DFT results

Calculations on MgCuSTe (space group P4/mmm) (at 4.5 GPa) with PET-OMat-S (machine-learned potential) yield a mean atomic volume of 19 Å³ per atom. With PET-OMAD-S (machine-learned potential), we obtain for SrLaCuS3 (space group Cmcm) (+0.8% uniaxial strain along [010]) a mean atomic volume of 23 Å³ per atom.